Crystal	System	Functional	Remark	Result
decomposition of surface-bound OBO to surface-bound BO and oxygen adatom on Ir(211)	-	harmonic transition-state theory on RPBE//rev-vdW-DF2	the barrier may be too low, as DFT didn't follow the whole path	log10 of the rate constant of the forward reaction in s⁻¹ at 200 °C -1.6; log10 of the rate constant of the forward reaction in s⁻¹ at 300 °C 0.8; log10 of the rate constant of the forward reaction in s⁻¹ at 400 °C 2.5; log10 of the reverse rate constant in s⁻¹ at 300 °C, per site at unit coverages 5.3
Langmuir–Hinshelwood step acac(a) + H2O(a) → Hacac(a) + OH(a) over Ru(0001)	Hacac: acetylacetone (enol), acac: acetylacetonate	harmonic transition-state theory on RPBE//rev-vdW-DF2	-	log₁₀(k1/s⁻¹), forward step, per site with θ = 1 for each adsorbed reactant, T = 200 °C 9.6; log₁₀(k1/s⁻¹), forward step, per site with θ = 1 for each adsorbed reactant, T = 300 °C 9.9; log₁₀(k1/s⁻¹), forward step, per site with θ = 1 for each adsorbed reactant, T = 400 °C 10.2; log10 of the reverse rate constant in s⁻¹ at 300 °C, per site at unit coverages 12.7
dissociation of adsorbed MoOCl2 into MoOCl* and Cl* on Si-terminated Mo3Si(110)	-	harmonic transition-state theory on optB88-vdW//rev-vdW-DF2	the same calculation in rev-vdW-DF2 missed its lab check on barriers; the saddle is mainly another motion than the bond's breaking	log10 of the rate constant of the forward reaction in s⁻¹ at 200 °C 11.3; log10 of the rate constant of the forward reaction in s⁻¹ at 300 °C 11.6; log10 of the rate constant of the forward reaction in s⁻¹ at 400 °C 11.8; log10 of the reverse rate constant in s⁻¹ at 300 °C, per site at unit coverages 10.8
the reaction Ti(N(CH3)2)2Cl* → Ti(N(CH3)2)2* + Cl* on N/Ti-terminated TiN(100)	-	harmonic transition-state theory on optB88-vdW//rev-vdW-DF2	the same calculation in rev-vdW-DF2 missed its lab check on barriers	log10 of the rate constant of the forward reaction in s⁻¹ at 200 °C 2.6; log10 of the rate constant of the forward reaction in s⁻¹ at 300 °C 4.5; log10 of the rate constant of the forward reaction in s⁻¹ at 400 °C 5.7; log10 of the reverse rate constant in s⁻¹ at 300 °C, per site at unit coverages 9.7
reaction Mo((CH3)3CN)2(N(CH3)2)2* → Mo((CH3)3CN)2(N(CH3)2)* + N(CH3)2* on Mo(111)	-	harmonic transition-state theory on optB88-vdW//rev-vdW-DF2	the same calculation in rev-vdW-DF2 missed its lab check on barriers	log10 of the rate constant of the forward reaction in s⁻¹ at 200 °C 11.3; log10 of the rate constant of the forward reaction in s⁻¹ at 300 °C 11.6; log10 of the rate constant of the forward reaction in s⁻¹ at 400 °C 11.8; log10 of the reverse rate constant in s⁻¹ at 300 °C, per site at unit coverages -6.4; log10 of the fraction of gas-phase collisions with the surface that lead to reaction at 300 °C 0.0
reaction CH3CH2C(O)CHCHCHCH* + O* → CH3CHC(O)CHCHCHCH* + OH* on the Rh(111) surface	-	harmonic transition-state theory on optB88-vdW//rev-vdW-DF2	the same calculation in rev-vdW-DF2 missed its lab check on barriers; the barrier may be too low, as DFT didn't follow the whole path	log₁₀(k1/s⁻¹), forward step, per site with θ = 1 for each adsorbed reactant, T = 200 °C 4.5; log₁₀(k1/s⁻¹), forward step, per site with θ = 1 for each adsorbed reactant, T = 300 °C 5.9; log₁₀(k1/s⁻¹), forward step, per site with θ = 1 for each adsorbed reactant, T = 400 °C 6.9; log10 of the reverse rate constant in s⁻¹ at 300 °C, per site at unit coverages 4.9
the reaction cyclo[CH(O)CHCHCHCH]* → cyclo[CCHCH(O)CHCH]* + H* on W(110)	-	harmonic transition-state theory on r2SCAN+rVV10//rev-vdW-DF2	the same calculation in rev-vdW-DF2 missed its lab check on barriers	log10 of the rate constant of the forward reaction in s⁻¹ at 200 °C 5.9; log10 of the rate constant of the forward reaction in s⁻¹ at 300 °C 7.2; log10 of the rate constant of the forward reaction in s⁻¹ at 400 °C 8.1; log10 of the reverse rate constant in s⁻¹ at 300 °C, per site at unit coverages 3.7
bond-breaking step that turns adsorbed SiClF3 into adsorbed SiF3 plus chlorine adatom on Co/Si-terminated CoSi(100)	-	harmonic transition-state theory on optB88-vdW//rev-vdW-DF2	the same calculation in rev-vdW-DF2 missed its lab check on barriers; DFT didn't follow the whole path	log10 of the rate constant of the forward reaction in s⁻¹ at 200 °C 7.7; log10 of the rate constant of the forward reaction in s⁻¹ at 300 °C 8.4; log10 of the rate constant of the forward reaction in s⁻¹ at 400 °C 9.0; log10 of the reverse rate constant in s⁻¹ at 300 °C, per site at unit coverages -0.3; log10 of the fraction of gas-phase collisions with the surface that lead to reaction at 300 °C -3.7
surface reaction Hf(HBr)NBr_ads → HfNBr_ads + HBr_ads at the Hf/N-terminated (100) surface of HfN	-	harmonic transition-state theory on optB88-vdW//rev-vdW-DF2	the same calculation in rev-vdW-DF2 missed its lab check on barriers; the program warned about an electronic state; freeing the products takes more than this barrier; a reactant or product has no intact minimum; further bonds break past the saddle	log10 of the rate constant of the forward reaction in s⁻¹ at 200 °C 9.9; log10 of the rate constant of the forward reaction in s⁻¹ at 300 °C 10.4; log10 of the rate constant of the forward reaction in s⁻¹ at 400 °C 10.8
reaction Al(C2H5)(Cp)* → Al(Cp)* + C2H5* on Al-terminated RuAl(100)	-	harmonic transition-state theory on rev-vdW-DF2	this method missed its lab check on barriers	log10 of the rate constant of the forward reaction in s⁻¹ at 200 °C 6.9; log10 of the rate constant of the forward reaction in s⁻¹ at 300 °C 8.2; log10 of the rate constant of the forward reaction in s⁻¹ at 400 °C 9.2; log10 of the reverse rate constant in s⁻¹ at 300 °C, per site at unit coverages 10.3
dissociation step *cyclo[C(CH2CH3)(SiH3)CHCHCHCH] → *C5H4Et + *SiH3 on IrSi(011) (Si-terminated, axes b < a < c)	-	harmonic transition-state theory on optB88-vdW//rev-vdW-DF2	the same calculation in rev-vdW-DF2 missed its lab check on barriers; a much lower path may exist; it probably has a faster way to split; further bonds break past the saddle	log10 of the rate constant of the forward reaction in s⁻¹ at 200 °C 0.6; log10 of the rate constant of the forward reaction in s⁻¹ at 300 °C 3.1; log10 of the rate constant of the forward reaction in s⁻¹ at 400 °C 4.8; log10 of the reverse rate constant in s⁻¹ at 300 °C, per site at unit coverages -6.0; log10 of the fraction of gas-phase collisions with the surface that lead to reaction at 300 °C -1.8
surface reaction CHCHCHCHC_ads → CHCHCH_ads + CHC_ads at the Al/Ni-terminated (110) surface of NiAl	-	harmonic transition-state theory on RPBE//rev-vdW-DF2	-	log10 of the rate constant of the forward reaction in s⁻¹ at 200 °C -3.2; log10 of the rate constant of the forward reaction in s⁻¹ at 300 °C -0.4; log10 of the rate constant of the forward reaction in s⁻¹ at 400 °C 1.6; log10 of the reverse rate constant in s⁻¹ at 300 °C, per site at unit coverages 7.5
SiI3CH3* → SiI2CH3* + I* step on the Si-terminated PtSi(011) slab (axes b < a < c)	-	harmonic transition-state theory on optB88-vdW//rev-vdW-DF2	the same calculation in rev-vdW-DF2 missed its lab check on barriers	log10 of the rate constant of the forward reaction in s⁻¹ at 200 °C 10.8; log10 of the rate constant of the forward reaction in s⁻¹ at 300 °C 11.2; log10 of the rate constant of the forward reaction in s⁻¹ at 400 °C 11.5; log10 of the reverse rate constant in s⁻¹ at 300 °C, per site at unit coverages -2.3; log10 of the fraction of gas-phase collisions with the surface that lead to reaction at 300 °C -0.1
the reaction AlH2(N(CH3)3)* → AlH(N(CH3)3)* + H* on Ni(111)	-	harmonic transition-state theory on r2SCAN+rVV10//rev-vdW-DF2	the same calculation in rev-vdW-DF2 missed its lab check on barriers	log10 of the rate constant of the forward reaction in s⁻¹ at 200 °C 12.9; log10 of the rate constant of the forward reaction in s⁻¹ at 300 °C 13.0; log10 of the rate constant of the forward reaction in s⁻¹ at 400 °C 13.1; log10 of the reverse rate constant in s⁻¹ at 300 °C, per site at unit coverages 11.9
the reaction MoH2* → MoH* + H* on Mo/N-terminated β-Mo2N(001)	-	harmonic transition-state theory on rev-vdW-DF2	this method missed its lab check on barriers	log10 of the rate constant of the forward reaction in s⁻¹ at 200 °C 6.7; log10 of the rate constant of the forward reaction in s⁻¹ at 300 °C 7.9; log10 of the rate constant of the forward reaction in s⁻¹ at 400 °C 8.8; log10 of the reverse rate constant in s⁻¹ at 300 °C, per site at unit coverages 11.1
the reaction Al(CH3CH(CH2)CH3)Br2* → AlBr2* + CH3CH(CH2)CH3* on Al-terminated Al3Ta(110)	-	harmonic transition-state theory on r2SCAN+rVV10//rev-vdW-DF2	the same calculation in rev-vdW-DF2 missed its lab check on barriers	log10 of the rate constant of the forward reaction in s⁻¹ at 200 °C 6.9; log10 of the rate constant of the forward reaction in s⁻¹ at 300 °C 7.9; log10 of the rate constant of the forward reaction in s⁻¹ at 400 °C 8.6; log10 of the reverse rate constant in s⁻¹ at 300 °C, per site at unit coverages 12.6; log10 of the fraction of gas-phase collisions with the surface that lead to reaction at 300 °C 0.0
reaction W((CH3)3CN)2(N(CH3)2)2* → W((CH3)3CN)(N(CH3)2)2* + (CH3)3CN* on Si-terminated tetragonal WSi2(112)	-	harmonic transition-state theory on RPBE//rev-vdW-DF2	-	log10 of the rate constant of the forward reaction in s⁻¹ at 200 °C -11.4; log10 of the rate constant of the forward reaction in s⁻¹ at 300 °C -7.4; log10 of the rate constant of the forward reaction in s⁻¹ at 400 °C -4.5; log10 of the reverse rate constant in s⁻¹ at 300 °C, per site at unit coverages -17.1; log10 of the fraction of gas-phase collisions with the surface that lead to reaction at 300 °C -31.1
the reaction SiF2I* → SiF2* + I* on Si-terminated C49-TiSi2(021) (axes a < c < b)	-	harmonic transition-state theory on RPBE//rev-vdW-DF2	a pose with a barely broken bond is lower; the surface itself rearranges; an earlier saddle may be higher	log10 of the rate constant of the forward reaction in s⁻¹ at 200 °C 7.9; log10 of the rate constant of the forward reaction in s⁻¹ at 300 °C 8.7; log10 of the rate constant of the forward reaction in s⁻¹ at 400 °C 9.2
decomposition of surface-bound Al(CH3)I2 to surface-bound Al(CH3)I and iodine adatom on Cu(111)	-	harmonic transition-state theory on r2SCAN+rVV10//rev-vdW-DF2	the same calculation in rev-vdW-DF2 missed its lab check on barriers	log10 of the rate constant of the forward reaction in s⁻¹ at 200 °C 12.3; log10 of the rate constant of the forward reaction in s⁻¹ at 300 °C 12.3; log10 of the rate constant of the forward reaction in s⁻¹ at 400 °C 12.4; log10 of the fraction of gas-phase collisions with the surface that lead to reaction at 300 °C 0.0
CH3NHC* dissociation to CH3NC* + H* on Si-terminated RhSi(011), a MnP-type structure indexed with b < a < c	-	harmonic transition-state theory on rev-vdW-DF2	this method missed its lab check on barriers	log10 of the rate constant of the forward reaction in s⁻¹ at 200 °C 4.2; log10 of the rate constant of the forward reaction in s⁻¹ at 300 °C 5.8; log10 of the rate constant of the forward reaction in s⁻¹ at 400 °C 6.9; log10 of the reverse rate constant in s⁻¹ at 300 °C, per site at unit coverages 4.2
the reaction CH3N* → CH3* + N* on Ru/Si-terminated CsCl-type RuSi(110)	-	harmonic transition-state theory on rev-vdW-DF2	this method missed its lab check on barriers	log10 of the rate constant of the forward reaction in s⁻¹ at 200 °C -5.9; log10 of the rate constant of the forward reaction in s⁻¹ at 300 °C -2.5; log10 of the rate constant of the forward reaction in s⁻¹ at 400 °C -0.1; log10 of the reverse rate constant in s⁻¹ at 300 °C, per site at unit coverages 2.6
dissociation of adsorbed C2H4 into CH2CH* and H* on Si-terminated NbSi2(10-12)	-	harmonic transition-state theory on RPBE//rev-vdW-DF2	-	log10 of the rate constant of the forward reaction in s⁻¹ at 200 °C 4.9; log10 of the rate constant of the forward reaction in s⁻¹ at 300 °C 6.3; log10 of the rate constant of the forward reaction in s⁻¹ at 400 °C 7.4; log10 of the reverse rate constant in s⁻¹ at 300 °C, per site at unit coverages 4.4; log10 of the fraction of gas-phase collisions with the surface that lead to reaction at 300 °C -7.0
surface reaction SiIOCH(CH2N(CH3)2)(CH3)(ads) → dmap(ads) + SiI(ads) on δ-Ni2Si(100) (Ni termination, b < a < c)	dmap: 1-dimethylamino-2-propoxide	harmonic transition-state theory on r2SCAN+rVV10//rev-vdW-DF2	the same calculation in rev-vdW-DF2 missed its lab check on barriers; further bonds break past the saddle	log10 of the rate constant of the forward reaction in s⁻¹ at 200 °C 2.1; log10 of the rate constant of the forward reaction in s⁻¹ at 300 °C 3.9; log10 of the rate constant of the forward reaction in s⁻¹ at 400 °C 5.2
reaction CH3Br(a) → CH3(a) + Br(a) on Al-terminated γ-TiAl(110)	-	harmonic transition-state theory on r2SCAN+rVV10//rev-vdW-DF2	the same calculation in rev-vdW-DF2 missed its lab check on barriers; the slab's lower magnetic state isn't used	log10 of the rate constant of the forward reaction in s⁻¹ at 200 °C 4.4; log10 of the rate constant of the forward reaction in s⁻¹ at 300 °C 5.9; log10 of the rate constant of the forward reaction in s⁻¹ at 400 °C 6.9; log10 of the reverse rate constant in s⁻¹ at 300 °C, per site at unit coverages -5.6; log10 of the fraction of gas-phase collisions with the surface that lead to reaction at 300 °C -5.6
dissociation of adsorbed CHNH into HCN* and H* on Al-terminated Al3Ti(110)	-	harmonic transition-state theory on rev-vdW-DF2	this method missed its lab check on barriers	log10 of the rate constant of the forward reaction in s⁻¹ at 200 °C 4.5; log10 of the rate constant of the forward reaction in s⁻¹ at 300 °C 6.1; log10 of the rate constant of the forward reaction in s⁻¹ at 400 °C 7.2; log10 of the reverse rate constant in s⁻¹ at 300 °C, per site at unit coverages 4.3
CH3NH2(ads) → CH2NH2(ads) + H(ads) on Si-terminated tetragonal MoSi2(112)	-	harmonic transition-state theory on RPBE//rev-vdW-DF2	the barrier may be too low, as DFT didn't follow the whole path	log10 of the rate constant of the forward reaction in s⁻¹ at 200 °C -3.0; log10 of the rate constant of the forward reaction in s⁻¹ at 300 °C -0.1; log10 of the rate constant of the forward reaction in s⁻¹ at 400 °C 1.9; log10 of the reverse rate constant in s⁻¹ at 300 °C, per site at unit coverages 0.8; log10 of the fraction of gas-phase collisions with the surface that lead to reaction at 300 °C -11.1
bond-breaking step that turns adsorbed CH3F into adsorbed CH3 plus fluorine adatom on Al/Rh-terminated RhAl(110)	-	harmonic transition-state theory on RPBE//rev-vdW-DF2	the reactant is unbound in this method, so this means little	log10 of the rate constant of the forward reaction in s⁻¹ at 200 °C 5.6; log10 of the rate constant of the forward reaction in s⁻¹ at 300 °C 7.0; log10 of the rate constant of the forward reaction in s⁻¹ at 400 °C 8.0
reaction Al(N(CH3)2)* → Al* + N(CH3)2* on Al/Ir-terminated IrAl(110)	-	harmonic transition-state theory on RPBE//rev-vdW-DF2	-	log10 of the rate constant of the forward reaction in s⁻¹ at 200 °C -8.5; log10 of the rate constant of the forward reaction in s⁻¹ at 300 °C -5.0; log10 of the rate constant of the forward reaction in s⁻¹ at 400 °C -2.6; log10 of the reverse rate constant in s⁻¹ at 300 °C, per site at unit coverages 9.5
the reaction HCN* → CH* + N* on Si-terminated ZrSi2(021) (axes c < a < b)	-	harmonic transition-state theory on RPBE//rev-vdW-DF2	-	log10 of the rate constant of the forward reaction in s⁻¹ at 200 °C 1.3; log10 of the rate constant of the forward reaction in s⁻¹ at 300 °C 3.4; log10 of the rate constant of the forward reaction in s⁻¹ at 400 °C 4.9; log10 of the reverse rate constant in s⁻¹ at 300 °C, per site at unit coverages -7.1; log10 of the fraction of gas-phase collisions with the surface that lead to reaction at 300 °C -5.9
bond-breaking step that turns adsorbed SiHCl into adsorbed SiCl plus hydrogen adatom on Co/Si-terminated CoSi2(110)	-	harmonic transition-state theory on r2SCAN+rVV10//rev-vdW-DF2	the same calculation in rev-vdW-DF2 missed its lab check on barriers	log10 of the rate constant of the forward reaction in s⁻¹ at 200 °C 13.0; log10 of the rate constant of the forward reaction in s⁻¹ at 300 °C 13.1; log10 of the rate constant of the forward reaction in s⁻¹ at 400 °C 13.1; log10 of the reverse rate constant in s⁻¹ at 300 °C, per site at unit coverages 7.1
reaction Co(tmeda)Cl2* → Co(CH3N(CH3)CH2CHN(CH3)CH3)Cl2* + H* on Al/Co-terminated CoAl(110)	tmeda: tetramethylethylenediamine	harmonic transition-state theory on RPBE//rev-vdW-DF2	may include the slab's own magnetism	log10 of the rate constant of the forward reaction in s⁻¹ at 200 °C -12.2; log10 of the rate constant of the forward reaction in s⁻¹ at 300 °C -8.0; log10 of the rate constant of the forward reaction in s⁻¹ at 400 °C -5.1
the reaction AlCl2* → AlCl* + Cl* on Al/Sc-terminated Al3Sc(111)	-	harmonic transition-state theory on RPBE//rev-vdW-DF2	-	log10 of the rate constant of the forward reaction in s⁻¹ at 200 °C 11.0; log10 of the rate constant of the forward reaction in s⁻¹ at 300 °C 11.3; log10 of the rate constant of the forward reaction in s⁻¹ at 400 °C 11.5; log10 of the reverse rate constant in s⁻¹ at 300 °C, per site at unit coverages 10.5